First-principles data

With DFT-r2SCAN, we obtain for HgP2 (space group Pna21, #33) a binding energy Eb of the Frohlich hole polaron of 8 meV and a large-polaron binding energy for electrons of 4 meV.
Calculations on 2H-MoS2 (space group P63/mmc) with DFT-r2SCAN yield a binding energy Eb of the Frohlich hole polaron of 0.5 meV and a large-polaron binding energy for electrons of 0.4 meV.
Calculations on Al2CO (space group R-3m, #166) with DFT-r2SCAN yield a binding energy Eb of the Frohlich hole polaron of 163 meV and a large-polaron binding energy for electrons of 75 meV.
Calculations on wolframite InNbO4 with DFT-r2SCAN yield a binding energy Eb of the Frohlich hole polaron of 239 meV and a large-polaron binding energy for electrons of 181 meV.
Calculations on BaSr2PbF8 (space group I4/mmm, #139) with DFT-r2SCAN yield a binding energy Eb of the Frohlich hole polaron of 549 meV and a large-polaron binding energy for electrons of 326 meV.
Calculations on wurtzite-stannite Cu2CdGeS4 with DFT-r2SCAN yield a binding energy Eb of the Frohlich hole polaron of 19 meV and a large-polaron binding energy for electrons of 8 meV.
Calculations on SrSi2O5 (space group Cmce) with DFT-r2SCAN yield a binding energy Eb of the Frohlich hole polaron of 433 meV and a large-polaron binding energy for electrons of 159 meV.
With DFT-r2SCAN, we obtain for MgSc2Te4 (space group Fd-3m, #227) a binding energy Eb of the Frohlich hole polaron of 25 meV and a large-polaron binding energy for electrons of 22 meV.
Calculations on CdIn2SiAs4 (space group I-42m, #121) with DFT-r2SCAN yield a binding energy Eb of the Frohlich hole polaron of 7 meV and a large-polaron binding energy for electrons of 2 meV.
With DFT-r2SCAN, we obtain for wurtz-stannite Ag2CdSiS4 a binding energy Eb of the Frohlich hole polaron of 41 meV and a large-polaron binding energy for electrons of 19 meV.
With DFT-r2SCAN, we obtain for LiSr3NbO6 (space group R-3c) a binding energy Eb of the Frohlich hole polaron of 372 meV and a large-polaron binding energy for electrons of 249 meV.
With DFT-r2SCAN, we obtain for Na3GaS3 (space group P21/c, #14) a binding energy Eb of the Frohlich hole polaron of 158 meV and a large-polaron binding energy for electrons of 61 meV.
Calculations on RhSbSe (space group P213, #198) with DFT-r2SCAN yield a binding energy Eb of the Frohlich hole polaron of 4 meV and a large-polaron binding energy for electrons of 10 meV.
With DFT-r2SCAN, we obtain for Al4CO4 (space group Cmc21) a binding energy Eb of the Frohlich hole polaron of 506 meV and a large-polaron binding energy for electrons of 109 meV.
Calculations on beta-Y2Si2O7 (space group C2/m, #12) with DFT-r2SCAN yield a binding energy Eb of the Frohlich hole polaron of 400 meV and a large-polaron binding energy for electrons of 163 meV.
Calculations on B6P (space group R-3m, #166) with DFT-r2SCAN yield a binding energy Eb of the Frohlich hole polaron of 3 meV and a large-polaron binding energy for electrons of 3 meV.
Calculations on orthorhombic Cu8GeS6 with DFT-r2SCAN yield a binding energy Eb of the Frohlich hole polaron of 21 meV and a large-polaron binding energy for electrons of 10 meV.
With DFT-r2SCAN, we obtain for Al5C3N (space group P63/mmc) a binding energy Eb of the Frohlich hole polaron of 174 meV and a large-polaron binding energy for electrons of 64 meV.
Calculations on Al2BiSb (space group I-42d, #122) with DFT-r2SCAN yield a binding energy Eb of the Frohlich hole polaron of 4 meV and a large-polaron binding energy for electrons of 2 meV.
With DFT-r2SCAN, we obtain for BeAs2 (space group C2/c, #15) a binding energy Eb of the Frohlich hole polaron of 1 meV and a large-polaron binding energy for electrons of 1 meV.
With DFT-r2SCAN, we obtain for TiSn3O8 (space group Immm, #71) a binding energy Eb of the Frohlich hole polaron of 211 meV and a large-polaron binding energy for electrons of 200 meV.